Computed values

Within r²SCAN, NdRhGe2 in Cmcm (remark: metallic, and in good metals electrons carry most of the heat) is found to have a bulk-to-shear modulus ratio of 2.89, a speed of sound (longitudinal) of 4.49 km s⁻¹, a shear wave velocity of 2.18 km s⁻¹, an average speed of sound of 2.45 km s⁻¹, a Debye temperature θD of 269 K and a κph,min of 0.67 W m⁻¹ K⁻¹.

Within r²SCAN, tetragonal SrCa2Sn9 in #123 (remark: metallic, and in good metals electrons carry most of the heat) is found to have a bulk-to-shear modulus ratio of 1.85, a speed of sound (longitudinal) of 3.62 km s⁻¹, a shear wave velocity of 2.03 km s⁻¹, an average speed of sound of 2.26 km s⁻¹, a Debye temperature θD of 223 K and a κph,min of 0.47 W m⁻¹ K⁻¹.

Within r²SCAN, orthorhombic ZrGaAl in #62 (remark: metallic, and in good metals electrons carry most of the heat) is found to have a bulk-to-shear modulus ratio of 1.48, a speed of sound (longitudinal) of 6.20 km s⁻¹, a shear wave velocity of 3.69 km s⁻¹, an average speed of sound of 4.09 km s⁻¹, a Debye temperature θD of 468 K and a κph,min of 1.1 W m⁻¹ K⁻¹.

Within r2SCAN+U, Cr3Ti(PO4)6 in P1 is found to have a bulk-to-shear modulus ratio of 1.32, a speed of sound (longitudinal) of 6.28 km s⁻¹, a shear wave velocity of 3.85 km s⁻¹, an average speed of sound of 4.25 km s⁻¹, a Debye temperature θD of 546 K and a κph,min of 1.4 W m⁻¹ K⁻¹.

orthorhombic PtCuZn2 in #59 was studied in r²SCAN (remark: metallic, and in good metals electrons carry most of the heat), where its bulk-to-shear modulus ratio equals 3.77, its speed of sound (longitudinal) equals 4.23 km s⁻¹, its shear wave velocity equals 1.87 km s⁻¹, its average speed of sound equals 2.11 km s⁻¹, its Debye temperature θD equals 265 K and its κph,min equals 0.79 W m⁻¹ K⁻¹.

Y2Rh3GaSi4 in P-4m2 was studied in r²SCAN (remark: metallic, and in good metals electrons carry most of the heat), where its bulk-to-shear modulus ratio equals 3.42, its speed of sound (longitudinal) equals 5.58 km s⁻¹, its shear wave velocity equals 2.56 km s⁻¹, its average speed of sound equals 2.89 km s⁻¹, its Debye temperature θD equals 336 K and its κph,min equals 0.91 W m⁻¹ K⁻¹.

Within r2SCAN+rVV10, triclinic PdTeI2 in #2 is found to have a bulk-to-shear modulus ratio of 1.93, a speed of sound (longitudinal) of 2.33 km s⁻¹, a shear wave velocity of 1.29 km s⁻¹, an average speed of sound of 1.44 km s⁻¹, a Debye temperature θD of 136 K and a κph,min of 0.28 W m⁻¹ K⁻¹.

Within r2SCAN+U, tetragonal Ba2HfVO6 in #139 is found to have a bulk-to-shear modulus ratio of 1.59, a speed of sound (longitudinal) of 6.49 km s⁻¹, a shear wave velocity of 3.79 km s⁻¹, an average speed of sound of 4.20 km s⁻¹, a Debye temperature θD of 527 K and a κph,min of 1.4 W m⁻¹ K⁻¹.

orthorhombic Zr3Pd4Si4 in #71 was studied in r²SCAN (remark: metallic, and in good metals electrons carry most of the heat), where its bulk-to-shear modulus ratio equals 1.88, its speed of sound (longitudinal) equals 6.27 km s⁻¹, its shear wave velocity equals 3.50 km s⁻¹, its average speed of sound equals 3.89 km s⁻¹, its Debye temperature θD equals 459 K and its κph,min equals 1.2 W m⁻¹ K⁻¹.

cubic AgCr2Se4 in #227 was studied in r²SCAN (remark: metallic, and in good metals electrons carry most of the heat), where its bulk-to-shear modulus ratio equals 4.58, its speed of sound (longitudinal) equals 4.01 km s⁻¹, its shear wave velocity equals 1.65 km s⁻¹, its average speed of sound equals 1.87 km s⁻¹, its Debye temperature θD equals 199 K and its κph,min equals 0.52 W m⁻¹ K⁻¹.

Within r²SCAN, orthorhombic MgCo6Ga5 in #71 (remark: metallic, and in good metals electrons carry most of the heat) is found to have a bulk-to-shear modulus ratio of 1.53, a speed of sound (longitudinal) of 5.73 km s⁻¹, a shear wave velocity of 3.39 km s⁻¹, an average speed of sound of 3.75 km s⁻¹, a Debye temperature θD of 489 K and a κph,min of 1.3 W m⁻¹ K⁻¹.

orthorhombic C2H6O2S in #63 was studied in r2SCAN+rVV10, where its bulk-to-shear modulus ratio equals 1.52, its speed of sound (longitudinal) equals 4.08 km s⁻¹, its shear wave velocity equals 2.41 km s⁻¹, its average speed of sound equals 2.68 km s⁻¹, its Debye temperature θD equals 384 K and its κph,min equals 1.2 W m⁻¹ K⁻¹.